DFT results

compound & case & theory & remark & result \\
\hline
free-standing (011) slab of polar orthorhombic (Pca21) Hf0.5Zr0.5O2 with 4 cation layers & polar axis c, Hf and Zr in alternate planes, 1×2 cell, with 1 × (O²⁻ added on the positive face and O²⁻ taken off on the negative face) per 75 Å² cell, faces named by its polarization as cut & HSE06 on r2SCAN+rVV10 geometries & not checked against measurements; the film left that phase as it relaxed, and what it became depends on the search; the bare film is only metastable & ΔE per added surface charge pair vs. the bare slab (ΔE < 0 is favorable) -2.787 eV \\
free-standing (101) slab of polar orthorhombic (Pca21) HfO2 with 8 cation layers & polar c axis, 36 Å² surface cell with 4 H2O adsorbed per face and 1 H⁺ moved from the P+ face to the P− face & one-shot HSE06 on r2SCAN+rVV10 orbitals and geometries & not checked against measurements; the bare film is only metastable & total adsorption energy E_ads of H2O per cell, referenced to the clean film (negative = exothermic) -10.233 eV \\
free-standing (011) slab of polar orthorhombic (Pca21) ZrO2 with 8 cation layers & P_s along c, 2 × (OH⁻ on the + face, H⁺ on the − face) adsorbed per cell of area 38 Å² & r2SCAN+rVV10 & not checked against measurements; includes the effect of the field from its faces' net charge; the bare film is only metastable; it may have no barrier to the lower form; only metastable & reaction energy relative to the bare film per pair of charges added to the surfaces, with uptake of H2O (negative if favorable) -1.952 eV \\